Calculated properties

| Crystal | System | Functional | Remark | Result |
|---|---|---|---|---|
| amorphous SiO2 with 4.1 OH per nm² | reaction O-H* + LaCp3 → O-La(C5H5)2* + CpH (LaCp3 = tris(cyclopentadienyl)lanthanum) at a full inhibitor layer of (dimethylamino)trimethylsilane (bound by SiMe3(NMe2) + H* → SiC3H9* + C2H7N; 2.8 per nm²), less one molecule per cell,, 1.45 nm² cell | r2SCAN+rVV10 | one patch of a glass that a learned potential made; the slab has a lower form | net Bader charge of the reacting O atom at the TS -1.51 e; net Bader charge of the reacting H atom at the TS 0.46 e; net Bader charge of the reacting La atom at the TS 1.95 e; net Bader charge of the reacting C atom at the TS -0.20 e |
| bare amorphous Al2O3 | reaction Ru(EtCp)2 → Ru(EtCp)* + EtCp* (Ru(EtCp)2 = bis(ethylcyclopentadienyl)ruthenium) at a full inhibitor layer of aniline (bound by aniline → C6H6N* + H*; 2.7 per nm²), less one molecule per cell,, 1.11 nm² cell | r2SCAN+rVV10 | an unconfirmed saddle; one patch of a glass that a learned potential made | net Bader charge of the reacting O atom at the TS -1.61 e; net Bader charge of the reacting Al atom at the TS 2.54 e; net Bader charge of the reacting Ru atom at the TS 0.71 e |
| a-HfO₂ with a surface OH coverage of 6.7 per nm² | reaction Hf(NMe2)4 → HfC8H24N4(H)* (in which the surface's O-H bond parts, with what it took from the surface in brackets; Hf(NMe2)4 = tetrakis(dimethylamido)hafnium) at a full inhibitor layer of FC6H4NH2 (bound by FC6H4NH2 + OH* → C6H5NF* + H2O; 3.3 per nm²), slab cell with a surface area of 1.19 nm² | r2SCAN+rVV10 | one patch of a glass that a learned potential made | net Bader charge of the reacting O atom at the TS -1.35 e; net Bader charge of the reacting H atom at the TS 0.56 e; net Bader charge of the reacting N atom at the TS -1.22 e |